Computed values

(100) NiFe surface in P4/nmm, film thickness 3.7 Å by DFT (PBEsol) (remark: doubtful) -> spin polarization near the Fermi level -71.16 %
TiAu3Zn2 in P4/mmm, (110) surface, 8.6 Å film by r2SCAN meta-GGA (remark: doubtful) -> spin polarization near the Fermi level 7.50 %
Sr₂MgCu₃As₄ in C222, Mn_Cu (5-fold site), 1 of 9 replaced by r2SCAN meta-GGA (remark: doubtful) -> spin polarization near the Fermi level -7.20 %
spinel MgV₂O₄ in Fd3̄m, Ca_V, x_Ca = 25% by mBEEF (remark: not the ground state) -> spin polarization near the Fermi level 100 %, net spin magnetisation per cell 5 Bohr magnetons, largest on-site spin moment 1.649 Bohr magnetons
(110) MnNi₂Ga₃ surface in P4/mmm, film thickness 7.7 Å by r2SCAN meta-GGA -> spin polarization near the Fermi level -7.44 %, largest on-site spin moment 3.962 Bohr magnetons
(001) Ir₆CoGa₅ surface in Immm, film thickness 6.4 Å by r2SCAN meta-GGA -> spin polarization near the Fermi level -4.92 %
W2MoVO8 in Cmmm, (010) surface, 3.4 Å film by WC (remark: doubtful) -> spin polarization near the Fermi level 42.36 %
K₂WCl₄Br₂ in I4/m, Cuᵢ⁰, 36 atoms per supercell by DFT (PBEsol) (remark: doubtful) -> spin polarization near the Fermi level 1.87 %, net spin magnetisation per cell 0.197 Bohr magnetons
MgLaYAl, (110)-oriented film, about 8 Å thick, with cerium in place of the outermost lanthanum by DFT (PBEsol) -> spin polarization near the Fermi level 60.76 %, largest on-site spin moment 0.933 Bohr magnetons
Sc₃Ga, (101̄0)-oriented film, about 11 Å thick, with titanium in place of the outermost scandium by DFT (PBEsol) -> spin polarization near the Fermi level 14.63 %, largest on-site spin moment 0.806 Bohr magnetons
FePd₅, (010)-oriented film, about 11 Å thick, with nickel in place of the outermost palladium by r2SCAN meta-GGA -> spin polarization near the Fermi level -65.61 %, largest on-site spin moment 3.407 Bohr magnetons
B2 CoFe by DFT (PBEsol) -> spin polarization near the Fermi level -64.38 %, largest on-site spin moment 2.761 Bohr magnetons; vs measured: ordered moment 3 μB (CuZn type, for Fe, ordered state)
Ti₆SnSb₂, (101̄0)-oriented film, film thickness ~12 Å, plane indexed on the ordered lattice, Hf replacing the outermost Ti atoms by r2SCAN meta-GGA -> spin polarization near the Fermi level -2.86 %, largest on-site spin moment 0.996 Bohr magnetons
(100) MoIr₂Co surface in I4/mmm, film thickness 3.8 Å by r2SCAN meta-GGA (remark: doubtful) -> spin polarization near the Fermi level 18.76 %
Ca₂FeO₃Br in P4/nmm by DFT-LDA (remark: not the ground state; doubtful: differences from other cells or methods may come from unequal k-meshes, smearings or other settings) -> spin polarization near the Fermi level -72.68 %
VTe₅ in Cmcm, free-standing 2D crystal, 2-layer by DFT (PBEsol) (remark: doubtful) -> spin polarization near the Fermi level 56.92 %
Co₂FeSi in Fm3̄m, Pd_Fe, 1 of 8 replaced by DFT (PBEsol) -> spin polarization near the Fermi level -56.23 %, largest on-site spin moment 2.791 Bohr magnetons
Mn₈Si in I4/mmm, V_Mn⁰ (next to 11 Mn and 1 Si), 27 atoms per supercell by r2SCAN meta-GGA (remark: doubtful) -> spin polarization near the Fermi level -0.97 %
(100) Fe₄Pt₃Pd₂ surface in C2/m, film thickness 8.0 Å by DFT (PBEsol) (remark: doubtful) -> spin polarization near the Fermi level -66.59 %
(110) Fe₂AlSi surface in P4/mmm, film thickness 3.9 Å by DFT-LDA (remark: doubtful) -> spin polarization near the Fermi level -62.77 %
TbGa2 in P6/mmm, (11-20) surface, 4.2 Å film by DFT (PBEsol) -> spin polarization near the Fermi level -75.54 %, largest on-site spin moment 5.847 Bohr magnetons
HfMn in Fd3̄m, Ta_Hf, 1 of 12 replaced by r2SCAN meta-GGA (remark: doubtful) -> spin polarization near the Fermi level 6.57 %
(110) rock-salt gadolinium phosphide surface, film thickness 10.0 Å by DFT-LDA (remark: doubtful) -> spin polarization near the Fermi level 17.45 %
Ag₂MnAlS₄ in I4̄, V_Ag⁰ (site 2 of 2), 32 atoms per supercell by MS-PBEl -> spin polarization near the Fermi level 90.98 %, net spin magnetisation per cell 15 Bohr magnetons, largest on-site spin moment 3.979 Bohr magnetons
MgY2MnB in P4/mmm by DFT (PBEsol) -> spin polarization near the Fermi level -37.55 %, modulus of rigidity (Hill average) 46.56 GPa, E_VRH 114.2 GPa, C11 175.3 GPa, C12 6.42 GPa, C13 22.96 GPa
TiCrC in P6̄2m by DFT (PBEsol) -> spin polarization near the Fermi level -26.71 %, largest on-site spin moment 0.885 Bohr magnetons
PtPdNi₂ in R3m by r2SCAN meta-GGA -> spin polarization near the Fermi level -65.38 %, largest on-site spin moment 1.030 Bohr magnetons
SrLa₂Ni₉ in R3̄m, V_Ni⁰ (site 2 of 3), 36 atoms per supercell by HSE06 hybrid DFT -> spin polarization near the Fermi level 3.30 %, largest on-site spin moment 0.934 Bohr magnetons
MnAl12 in Im-3, Cr substituting for Al, 1 in 24 by HSE06 hybrid DFT -> spin polarization near the Fermi level -13.71 %, largest on-site spin moment 3.790 Bohr magnetons
nickel aluminate in I4₁/amd by mBEEF -> spin polarization near the Fermi level -100 %
(110) SrMoF₆ surface in I4/m, film thickness 8.7 Å by AM05 -> spin polarization near the Fermi level 100 %, largest on-site spin moment 1.543 Bohr magnetons
Hf6CuTe2, (10-10) film, about 13 Å thick (on the ordered crystal's own axes), with Zr for the outermost Hf by DFT (PBEsol) -> spin polarization near the Fermi level -0.33 %